- CO/Ru(10-10), clean surface, coverage 1.09 per nm², intact: rev-vdW-DF2 closest bonding distance of adsorbate C to surface Ru 1.88 Å
- CH2C(O)CHCC adsorbed on Al/Ru-terminated RuAl(110): rev-vdW-DF2 shortest interfacial C–Ru bond, adsorbate C to surface Ru 1.94 Å, shortest interfacial C–Al bond, adsorbate C to surface Al 2.19 Å, shortest interfacial O–Al bond, adsorbate O to surface Al 1.89 Å, shortest interfacial O–Ru bond, adsorbate O to surface Ru 2.29 Å, largest C-C bond length inside the adsorbate 1.44 Å, longest C-H bond length in the adsorbate 1.10 Å